Relaxed structures from a DFT study of these cases:
- H2 adsorbed on amorphous WO3 with 4.1 OH per nm² (a model of tungsten's native oxide), carrying the product of O-H* + MoOCl4 → O-MoOCl3* + HCl
- the reaction MoOCl3* + H2 → MoHOCl2* + HCl on amorphous WO3 with 4.1 OH per nm² (a model of tungsten's native oxide), carrying the product of O-H* + MoOCl4 → O-MoOCl3* + HCl
- the reaction MoOCl3* + H2 → MoHCl3(OH)* on amorphous WO3 with 4.1 OH per nm² (a model of tungsten's native oxide), carrying the product of O-H* + MoOCl4 → O-MoOCl3* + HCl

They can include metastable forms and reference structures, such as a clean host or a free molecule. Learned potentials proposed many of the starting structures, and made any amorphous part.

A slab (Cl3H7MoO76W24), relaxed in r2SCAN+rVV10 with the first 41 atoms held:
111
Lattice="13 0 0 -6.5 11.2583 0 0 0 30" pbc="T T F"
O 9.265 6.312 6
O 4.03 7.802 6.834
O 5.082 1.396 6.901
O 6.802 7.093 6.996
W 8.525 6.497 7.505
O 9.619 2.319 7.848
W 5.19 7.299 7.954
O -4.59 11.031 8.09
O 8.461 4.839 8.161
O -3.351 7.589 8.39
W 5.209 1.922 8.495
O -0.436 8.037 8.542
O 4.078 3.421 8.591
O 6.772 2.964 8.651
O 0 2.267 8.779
O 4.562 5.848 8.786
O 1.914 5.646 9.039
W 8.707 3.062 9.056
O 5.324 8.605 9.173
O 6.236 0.538 9.312
O -2.498 9.728 9.434
O 3.776 1.086 9.534
O 7.17 6.813 9.628
W -1.751 8.041 9.59
W 3.144 4.679 9.686
W -3.952 10.958 9.659
O -5.116 9.355 10.006
O -2.032 6.262 10.066
O 8.383 1.628 10.191
O 9.856 3.882 10.182
O 2.038 3.284 10.321
W 0.402 2.379 10.408
O 1.269 0.734 10.642
W 6.707 8.163 10.662
O -0.513 4.042 10.75
W 7.045 0.512 11.014
O 11.819 1.503 11.228
O 2.555 7.682 11.188
O 1.342 10.29 11.179
O 3.686 5.254 11.292
O -0.996 8.367 11.286
O 5.681 9.838 11.311
W -1.932 4.936 11.455
O 5.281 7.298 11.644
O 5.37 0.193 11.735
O -3.501 10.397 11.765
O 9.246 5.729 12.028
O 7.76 7.876 12.191
W 5.123 11.235 12.225
O -1 6.105 12.442
W 3.581 7.047 12.369
O 7.26 1.658 12.517
O 3.22 1.696 12.614
O 3.473 10.965 12.719
O 10.621 3.745 12.789
W 3.869 0.159 12.936
O 0.632 2.884 12.871
W -0.721 8.162 13.179
O 2.384 6 13.449
W 8.741 6.792 13.37
O -2.704 7.663 13.446
O 0.995 8.68 13.376
O 3.573 8.454 13.582
O -1.394 9.695 13.642
O 6.13 11.184 13.674
O 7.248 5.864 14.038
O 4.657 5.856 14.104
O 5.281 0.925 14.214
W 6.774 1.896 14.323
O 6.068 3.487 14.325
O 7.932 0.002 14.445
O 8.632 2.84 14.393
W 2.396 9.775 14.466
O -3.731 10.914 14.498
O 10.97 1.741 14.633
W 0.729 3.262 14.558
O 9.674 5.419 14.644
W 10.163 3.675 14.715
O 2.604 3.504 14.752
O -0.923 4.045 14.844
O -0.564 7.173 14.841
O 8.202 8.194 14.831
W 3.096 5.322 15.101
H -1.387 6.728 15.092
H 0.481 5.856 15.319
O 0.468 1.739 15.443
O 3.974 10.471 15.358
O 1.108 5.102 15.457
W 6.099 5.47 15.476
W 11.796 0.485 15.633
W -4.651 9.798 15.6
O 1.81 9.009 15.884
O 6.717 10.461 16.117
O 7.008 1.829 16.206
O 4.453 4.68 16.188
O 2.895 6.758 16.202
H 2.295 7.55 16.243
O 6.12 6.957 16.286
O 10.151 3.432 16.579
H 7.204 3.499 16.622
O 7.179 4.487 16.608
H 7.63 1.293 16.721
O -3.722 9.587 16.999
O 11.434 1.112 17.2
Cl -0.262 3.843 17.929
Mo 10.635 3.005 18.391
Cl 8.828 1.531 18.566
O 9.963 4.317 19.142
Cl 11.547 1.929 20.19
H -1.084 8.796 22.072
H -0.778 8.274 22.5

A slab (Cl3H7MoO76W24), relaxed in r2SCAN+rVV10 with the first 41 atoms held:
111
Lattice="13 0 0 -6.5 11.2583 0 0 0 30" pbc="T T F"
O 9.265 6.312 6
O 4.03 7.802 6.834
O 5.082 1.396 6.901
O 6.802 7.093 6.996
W 8.525 6.497 7.505
O 9.619 2.319 7.848
W 5.19 7.299 7.954
O -4.59 11.031 8.09
O 8.461 4.839 8.161
O -3.351 7.589 8.39
W 5.209 1.922 8.495
O -0.436 8.037 8.542
O 4.078 3.421 8.591
O 6.772 2.964 8.651
O 0 2.267 8.779
O 4.562 5.848 8.786
O 1.914 5.646 9.039
W 8.707 3.062 9.056
O 5.324 8.605 9.173
O 6.236 0.538 9.312
O -2.498 9.728 9.434
O 3.776 1.086 9.534
O 7.17 6.813 9.628
W -1.751 8.041 9.59
W 3.144 4.679 9.686
W -3.952 10.958 9.659
O -5.116 9.355 10.006
O -2.032 6.262 10.066
O 8.383 1.628 10.191
O 9.856 3.882 10.182
O 2.038 3.284 10.321
W 0.402 2.379 10.408
O 1.269 0.734 10.642
W 6.707 8.163 10.662
O -0.513 4.042 10.75
W 7.045 0.512 11.014
O 11.819 1.503 11.228
O 2.555 7.682 11.188
O 1.342 10.29 11.179
O 3.686 5.254 11.292
O -0.996 8.367 11.286
O 5.68 9.839 11.308
W -1.932 4.938 11.453
O 5.282 7.299 11.645
O 5.369 0.191 11.734
O -3.502 10.396 11.764
O 9.249 5.734 12.026
O 7.763 7.879 12.192
W 5.123 11.234 12.225
O -0.999 6.104 12.445
W 3.581 7.047 12.369
O 7.256 1.658 12.517
O 3.219 1.698 12.609
O 3.472 10.963 12.719
O 10.618 3.741 12.783
W 3.868 0.161 12.933
O 0.631 2.882 12.871
W -0.722 8.161 13.181
O 2.38 6.001 13.447
W 8.741 6.791 13.372
O 0.995 8.682 13.368
O -2.7 7.654 13.464
O 3.573 8.453 13.581
O -1.398 9.693 13.639
O 6.13 11.177 13.674
O 7.238 5.873 14.031
O 4.651 5.855 14.1
O 5.276 0.924 14.214
W 6.771 1.895 14.323
O 6.067 3.488 14.321
O 8.632 2.819 14.391
O 1.426 11.257 14.444
W 2.391 9.773 14.463
O -3.737 10.916 14.493
O 10.972 1.733 14.622
W 0.724 3.259 14.558
O 9.652 5.399 14.63
W 10.16 3.665 14.704
O 2.6 3.503 14.755
O -0.929 4.039 14.842
O 8.206 8.193 14.838
O -0.547 7.193 14.854
W 3.09 5.321 15.099
H -1.379 6.825 15.186
H 0.471 5.855 15.312
O 0.466 1.735 15.441
O 3.971 10.468 15.357
O 1.1 5.101 15.45
W 6.094 5.473 15.472
W 11.794 0.479 15.628
W -4.651 9.8 15.6
O 1.806 9.006 15.88
O 6.716 10.458 16.118
O 7 1.832 16.206
O 4.45 4.681 16.184
O 2.888 6.754 16.203
H 2.287 7.547 16.238
O 6.115 6.958 16.284
O 10.148 3.428 16.573
H 7.2 3.502 16.613
O 7.178 4.491 16.6
H 7.628 1.309 16.728
H -2.777 6.457 16.99
O -3.716 9.6 16.998
O 11.431 1.113 17.193
H -2.601 7.162 17.156
Cl -0.269 3.844 17.925
Mo 10.632 2.992 18.382
Cl 8.825 1.512 18.554
O 9.953 4.298 19.137
Cl 11.543 1.914 20.18

A slab (Cl3H5MoO76W24), relaxed in r2SCAN+rVV10 with the first 41 atoms held:
109
Lattice="13 0 0 -6.5 11.2583 0 0 0 30" pbc="T T F"
O 9.265 6.312 6
O 4.03 7.802 6.834
O 5.082 1.396 6.901
O 6.802 7.093 6.996
W 8.525 6.497 7.505
O 9.619 2.319 7.848
W 5.19 7.299 7.954
O -4.59 11.031 8.09
O 8.461 4.839 8.161
O -3.351 7.589 8.39
W 5.209 1.922 8.495
O -0.436 8.037 8.542
O 4.078 3.421 8.591
O 6.772 2.964 8.651
O 0 2.267 8.779
O 4.562 5.848 8.786
O 1.914 5.646 9.039
W 8.707 3.062 9.056
O 5.324 8.605 9.173
O 6.236 0.538 9.312
O -2.498 9.728 9.434
O 3.776 1.086 9.534
O 7.17 6.813 9.628
W -1.751 8.041 9.59
W 3.144 4.679 9.686
W -3.952 10.958 9.659
O -5.116 9.355 10.006
O -2.032 6.262 10.066
O 8.383 1.628 10.191
O 9.856 3.882 10.182
O 2.038 3.284 10.321
W 0.402 2.379 10.408
O 1.269 0.734 10.642
W 6.707 8.163 10.662
O -0.513 4.042 10.75
W 7.045 0.512 11.014
O 11.819 1.503 11.228
O 2.555 7.682 11.188
O 1.342 10.29 11.179
O 3.686 5.254 11.292
O -0.996 8.367 11.286
O 5.681 9.838 11.31
W -1.933 4.937 11.454
O 5.281 7.298 11.644
O 5.37 0.193 11.735
O -3.501 10.398 11.765
O 9.247 5.729 12.029
O 7.76 7.876 12.192
W 5.123 11.234 12.225
O -1 6.105 12.442
W 3.581 7.047 12.369
O 7.261 1.657 12.517
O 3.22 1.696 12.616
O 3.473 10.965 12.718
O 10.621 3.745 12.788
W 3.869 0.158 12.937
O 0.633 2.883 12.871
W -0.722 8.162 13.179
O 2.384 6 13.447
W 8.741 6.792 13.371
O -2.703 7.662 13.448
O 0.995 8.68 13.376
O 3.573 8.453 13.582
O -1.395 9.695 13.642
O 6.13 11.182 13.674
O 7.247 5.863 14.037
O 4.657 5.855 14.102
O 5.282 0.923 14.215
W 6.776 1.895 14.323
O 6.068 3.486 14.323
O 7.932 0 14.446
O 8.633 2.837 14.392
W 2.396 9.774 14.467
O -3.731 10.913 14.498
O 10.971 1.739 14.629
W 0.729 3.26 14.558
O 9.673 5.418 14.644
W 10.164 3.675 14.713
O 2.603 3.503 14.753
O -0.923 4.044 14.843
O -0.564 7.173 14.842
O 8.203 8.192 14.832
W 3.096 5.321 15.101
H -1.388 6.731 15.095
H 0.48 5.856 15.318
O 0.468 1.736 15.441
O 3.974 10.469 15.357
O 1.107 5.101 15.455
W 6.099 5.469 15.475
W 11.796 0.483 15.63
W -4.651 9.796 15.601
O 1.81 9.007 15.884
O 6.717 10.46 16.117
O 7.009 1.831 16.206
O 4.452 4.679 16.187
O 2.895 6.757 16.202
H 2.295 7.551 16.239
O 6.121 6.955 16.286
O 10.154 3.429 16.577
H 7.2 3.495 16.618
O 7.177 4.484 16.606
H 7.637 1.306 16.727
O -3.721 9.587 17.001
O 11.433 1.111 17.197
Cl -0.255 3.833 17.925
Mo 10.641 2.995 18.387
Cl 8.827 1.526 18.562
O 9.973 4.308 19.14
Cl 11.549 1.915 20.186

A slab (Cl2H6MoO76W24), relaxed in r2SCAN+rVV10 with the first 41 atoms held:
109
Lattice="13 0 0 -6.5 11.2583 0 0 0 30" pbc="T T F"
O 9.265 6.312 6
O 4.03 7.802 6.834
O 5.082 1.396 6.901
O 6.802 7.093 6.996
W 8.525 6.497 7.505
O 9.619 2.319 7.848
W 5.19 7.299 7.954
O -4.59 11.031 8.09
O 8.461 4.839 8.161
O -3.351 7.589 8.39
W 5.209 1.922 8.495
O -0.436 8.037 8.542
O 4.078 3.421 8.591
O 6.772 2.964 8.651
O 0 2.267 8.779
O 4.562 5.848 8.786
O 1.914 5.646 9.039
W 8.707 3.062 9.056
O 5.324 8.605 9.173
O 6.236 0.538 9.312
O -2.498 9.728 9.434
O 3.776 1.086 9.534
O 7.17 6.813 9.628
W -1.751 8.041 9.59
W 3.144 4.679 9.686
W -3.952 10.958 9.659
O -5.116 9.355 10.006
O -2.032 6.262 10.066
O 8.383 1.628 10.191
O 9.856 3.882 10.182
O 2.038 3.284 10.321
W 0.402 2.379 10.408
O 1.269 0.734 10.642
W 6.707 8.163 10.662
O -0.513 4.042 10.75
W 7.045 0.512 11.014
O 11.819 1.503 11.228
O 2.555 7.682 11.188
O 1.342 10.29 11.179
O 3.686 5.254 11.292
O -0.996 8.367 11.286
O 5.683 9.85 11.302
W -1.932 4.935 11.452
O 5.272 7.307 11.645
O 5.369 0.181 11.734
O -3.505 10.399 11.772
O 9.24 5.736 12.017
O 7.754 7.871 12.19
W 5.128 11.237 12.227
O -1.001 6.109 12.441
W 3.576 7.04 12.37
O 7.243 1.653 12.516
O 3.238 1.698 12.615
O 3.478 10.95 12.707
O 0.63 2.845 12.845
O 10.621 3.748 12.771
W 3.878 0.157 12.937
W -0.729 8.152 13.178
W 8.747 6.784 13.37
O -2.704 7.667 13.442
O 0.996 8.676 13.378
O 2.363 6.004 13.462
O 3.572 8.445 13.585
O -1.391 9.69 13.644
O 6.149 11.154 13.677
O 7.241 5.866 14.027
O 4.645 5.845 14.09
O 5.295 0.919 14.225
W 6.786 1.897 14.334
O 8.636 2.836 14.342
O 6.077 3.486 14.341
W 2.37 9.757 14.447
O 1.432 11.257 14.436
O 10.996 1.716 14.535
W 0.723 3.255 14.529
O -3.727 10.92 14.504
O 9.67 5.425 14.639
O 2.601 3.508 14.705
W 10.157 3.667 14.708
O -0.915 4.051 14.81
O -0.57 7.166 14.839
O 8.192 8.209 14.819
W 3.085 5.313 15.101
H -1.386 6.697 15.069
O 3.981 10.467 15.33
H 0.482 5.799 15.414
O 0.468 1.76 15.454
O 1.106 5.047 15.54
W 6.088 5.486 15.459
W 11.786 0.473 15.572
W -4.661 9.807 15.596
O 1.808 9.019 15.887
O 6.71 10.491 16.124
O 7.05 1.836 16.217
O 4.445 4.682 16.18
O 2.882 6.759 16.191
H 2.284 7.55 16.245
O 6.096 6.981 16.255
O 10.143 3.353 16.517
O 7.167 4.519 16.603
H 7.18 3.536 16.675
H 7.446 1.13 16.761
O -3.736 9.584 16.995
O 11.341 1.153 17.124
Cl 8.87 0.319 18.224
Mo 10 2.393 18.233
H 9.524 3.971 18.411
O 11.152 2.585 19.4
Cl 8.023 2.99 19.419

A slab (Cl3H7MoO76W24), relaxed in r2SCAN+rVV10 with the first 41 atoms held:
111
Lattice="13 0 0 -6.5 11.2583 0 0 0 30" pbc="T T F"
O 9.265 6.312 6
O 4.03 7.802 6.834
O 5.082 1.396 6.901
O 6.802 7.093 6.996
W 8.525 6.497 7.505
O 9.619 2.319 7.848
W 5.19 7.299 7.954
O -4.59 11.031 8.09
O 8.461 4.839 8.161
O -3.351 7.589 8.39
W 5.209 1.922 8.495
O -0.436 8.037 8.542
O 4.078 3.421 8.591
O 6.772 2.964 8.651
O 0 2.267 8.779
O 4.562 5.848 8.786
O 1.914 5.646 9.039
W 8.707 3.062 9.056
O 5.324 8.605 9.173
O 6.236 0.538 9.312
O -2.498 9.728 9.434
O 3.776 1.086 9.534
O 7.17 6.813 9.628
W -1.751 8.041 9.59
W 3.144 4.679 9.686
W -3.952 10.958 9.659
O -5.116 9.355 10.006
O -2.032 6.262 10.066
O 8.383 1.628 10.191
O 9.856 3.882 10.182
O 2.038 3.284 10.321
W 0.402 2.379 10.408
O 1.269 0.734 10.642
W 6.707 8.163 10.662
O -0.513 4.042 10.75
W 7.045 0.512 11.014
O 11.819 1.503 11.228
O 2.555 7.682 11.188
O 1.342 10.29 11.179
O 3.686 5.254 11.292
O -0.996 8.367 11.286
O 5.68 9.847 11.316
W -1.938 4.917 11.472
O 5.273 7.305 11.643
O 5.369 0.184 11.732
O -3.505 10.406 11.773
O 9.226 5.73 12.026
O 7.746 7.875 12.196
W 5.113 11.24 12.219
W 3.578 7.045 12.369
O 7.24 1.67 12.501
O -1.008 6.113 12.45
O 3.232 1.704 12.621
O 3.463 10.97 12.7
O 10.627 3.751 12.779
W 3.879 0.165 12.938
O 0.625 2.86 12.864
W -0.749 8.144 13.171
O 2.359 6.01 13.449
W 8.738 6.778 13.375
O -2.712 7.67 13.431
O 0.988 8.673 13.39
O 3.569 8.46 13.579
O -1.398 9.688 13.635
O 6.105 11.189 13.696
O 7.221 5.877 14.031
O 4.629 5.866 14.097
O 5.3 0.925 14.211
W 6.777 1.935 14.31
O 8.606 2.873 14.329
O 6.031 3.506 14.313
O 7.938 0.012 14.429
W 2.336 9.749 14.434
W 0.697 3.268 14.546
O -3.722 10.919 14.509
O 10.939 1.725 14.644
O 2.577 3.515 14.745
O 9.649 5.454 14.672
W 10.119 3.692 14.796
O -0.948 4.047 14.815
O -0.588 7.174 14.848
O 8.207 8.202 14.837
W 3.065 5.326 15.096
H -1.404 6.71 15.09
H 0.452 5.852 15.331
O 3.979 10.462 15.345
O 0.439 1.751 15.446
O 1.076 5.096 15.476
W 6.072 5.492 15.467
W 11.781 0.454 15.574
W -4.643 9.801 15.606
O 1.802 9.043 15.9
O 6.717 10.47 16.109
O 7.019 1.871 16.194
O 4.427 4.696 16.182
O 2.862 6.764 16.201
H 2.262 7.552 16.246
O 6.088 6.979 16.278
O 10.101 3.375 16.546
H 7.195 3.521 16.601
O 7.152 4.511 16.598
H 7.65 1.332 16.698
O -3.725 9.59 17.014
O 11.448 1.095 17.211
Cl -0.307 3.672 17.984
Cl 8.885 1.125 18.444
Mo 10.767 2.523 18.482
Cl 9.631 4.263 19.345
O 11.364 1.86 19.88
H -3.409 10.375 22.72
H -3.504 11.031 23.053

A slab (Cl3H7MoO76W24), relaxed in r2SCAN+rVV10 with the first 41 atoms held:
111
Lattice="13 0 0 -6.5 11.2583 0 0 0 30" pbc="T T F"
O 9.265 6.312 6
O 4.03 7.802 6.834
O 5.082 1.396 6.901
O 6.802 7.093 6.996
W 8.525 6.497 7.505
O 9.619 2.319 7.848
W 5.19 7.299 7.954
O -4.59 11.031 8.09
O 8.461 4.839 8.161
O -3.351 7.589 8.39
W 5.209 1.922 8.495
O -0.436 8.037 8.542
O 4.078 3.421 8.591
O 6.772 2.964 8.651
O 0 2.267 8.779
O 4.562 5.848 8.786
O 1.914 5.646 9.039
W 8.707 3.062 9.056
O 5.324 8.605 9.173
O 6.236 0.538 9.312
O -2.498 9.728 9.434
O 3.776 1.086 9.534
O 7.17 6.813 9.628
W -1.751 8.041 9.59
W 3.144 4.679 9.686
W -3.952 10.958 9.659
O -5.116 9.355 10.006
O -2.032 6.262 10.066
O 8.383 1.628 10.191
O 9.856 3.882 10.182
O 2.038 3.284 10.321
W 0.402 2.379 10.408
O 1.269 0.734 10.642
W 6.707 8.163 10.662
O -0.513 4.042 10.75
W 7.045 0.512 11.014
O 11.819 1.503 11.228
O 2.555 7.682 11.188
O 1.342 10.29 11.179
O 3.686 5.254 11.292
O -0.996 8.367 11.286
O 5.681 9.846 11.315
W -1.938 4.917 11.471
O 5.273 7.305 11.644
O 5.369 0.184 11.732
O -3.505 10.406 11.773
O 9.226 5.73 12.026
O 7.746 7.875 12.196
W 5.113 11.24 12.219
W 3.578 7.045 12.369
O 7.24 1.671 12.501
O -1.008 6.112 12.45
O 3.232 1.704 12.622
O 3.464 10.971 12.697
O 10.627 3.751 12.779
W 3.879 0.165 12.939
O 0.625 2.859 12.864
W -0.75 8.143 13.171
O 2.359 6.009 13.449
W 8.737 6.779 13.375
O -2.712 7.67 13.431
O 0.987 8.672 13.391
O 3.569 8.46 13.58
O -1.398 9.688 13.635
O 6.105 11.188 13.697
O 7.221 5.877 14.032
O 4.63 5.866 14.098
O 5.299 0.925 14.211
W 6.776 1.935 14.309
O 8.605 2.874 14.328
O 6.03 3.507 14.313
O 7.938 0.011 14.429
W 2.335 9.748 14.436
W 0.696 3.267 14.546
O -3.722 10.918 14.509
O 10.938 1.724 14.644
O 2.578 3.515 14.744
O 9.65 5.454 14.672
W 10.119 3.692 14.795
O -0.948 4.046 14.815
O -0.588 7.173 14.849
O 8.207 8.202 14.838
W 3.065 5.325 15.096
H -1.405 6.709 15.089
H 0.452 5.851 15.331
O 3.977 10.461 15.346
O 0.439 1.75 15.445
O 1.076 5.096 15.476
W 6.072 5.493 15.467
W 11.78 0.454 15.574
W -4.643 9.801 15.606
O 1.798 9.044 15.902
O 6.717 10.469 16.109
O 7.019 1.871 16.194
O 4.427 4.697 16.182
O 2.861 6.764 16.202
H 2.257 7.547 16.25
O 6.089 6.979 16.278
O 10.101 3.374 16.546
H 7.195 3.522 16.601
O 7.152 4.511 16.598
H 7.651 1.332 16.697
O -3.726 9.59 17.015
O 11.448 1.095 17.211
Cl -0.306 3.673 17.983
Cl 8.885 1.124 18.443
Mo 10.767 2.523 18.481
Cl 9.631 4.264 19.343
O 11.364 1.862 19.879
H 5.949 7.909 22.269
H 5.516 8.073 22.849
